eta-Fe₅Si₃ was studied in r2SCAN meta-GGA, where its Wulff shape elongation equals 1, its ECS flatness equals 1.2, its fractional area of the dominant set of symmetry-equivalent faces on the Wulff polyhedron equals 37 %, its area-averaged γ of the equilibrium crystal shape (ECS) equals 1.963 J/m^2, its energy of formation of a 5 nm nanocrystal equals -0.065 eV/atom and its sphericity (Wulff construction) equals 0.96.
Within r2SCAN meta-GGA, C1 Hf5 Sn3 in P6₃/mcm is found to have a Wulff shape elongation of 1.14, an ECS flatness of 1, a fractional area of the dominant set of symmetry-equivalent faces on the Wulff polyhedron of 44.9 %, an area-averaged γ of the equilibrium crystal shape (ECS) of 1.55 J/m^2, an energy of formation of a 5 nm nanocrystal of -0.374 eV/atom and a sphericity (Wulff construction) of 0.94.
Within r2SCAN+rVV10, Li4BaMg2 in I4/mmm is found to have a Wulff shape elongation of 1.04, an ECS flatness of 1, a fractional area of the dominant set of symmetry-equivalent faces on the Wulff polyhedron of 22 %, an area-averaged γ of the equilibrium crystal shape (ECS) of 0.55 J/m^2, an energy of formation of a 5 nm nanocrystal of 0.088 eV/atom and a sphericity (Wulff construction) of 0.98.
Within r2SCAN meta-GGA, SrNiGa3 in I4mm is found to have a Wulff shape elongation of 1, an ECS flatness of 1, a fractional area of the dominant set of symmetry-equivalent faces on the Wulff polyhedron of 48 %, an area-averaged γ of the equilibrium crystal shape (ECS) of 0.97 J/m^2, an energy of formation of a 5 nm nanocrystal of -0.315 eV/atom and a sphericity (Wulff construction) of 0.96.
Fe3 Ni8 in C2/m was studied in r2SCAN meta-GGA, where its Wulff shape elongation equals 1.005, its ECS flatness equals 1.01, its area-averaged γ of the equilibrium crystal shape (ECS) equals 2.32 J/m^2 and its energy of formation of a 5 nm nanocrystal equals 0.109 eV/atom.
C2 Ta1 Y1 in R-3m was studied in r2SCAN meta-GGA, where its Wulff shape elongation equals 1.04, its ECS flatness equals 1, its fractional area of the dominant set of symmetry-equivalent faces on the Wulff polyhedron equals 100 %, its area-averaged γ of the equilibrium crystal shape (ECS) equals 1.31 J/m^2, its energy of formation of a 5 nm nanocrystal equals -0.471 eV/atom and its sphericity (Wulff construction) equals 0.81.
ε-Cu₃Sn in Pmmn was studied in r2SCAN+rVV10, where its Wulff shape elongation equals 1.09, its ECS flatness equals 1.03, its fractional area of the dominant set of symmetry-equivalent faces on the Wulff polyhedron equals 25 %, its area-averaged γ of the equilibrium crystal shape (ECS) equals 1.275 J/m^2, its energy of formation of a 5 nm nanocrystal equals 0.151 eV/atom and its sphericity (Wulff construction) equals 0.94.
Within r2SCAN+rVV10, V2MoRu in Fm-3m is found to have a Wulff shape elongation of 1, an ECS flatness of 1, a fractional area of the dominant set of symmetry-equivalent faces on the Wulff polyhedron of 43 %, an area-averaged γ of the equilibrium crystal shape (ECS) of 3.507 J/m^2, an energy of formation of a 5 nm nanocrystal of 0.059 eV/atom and a sphericity (Wulff construction) of 0.97.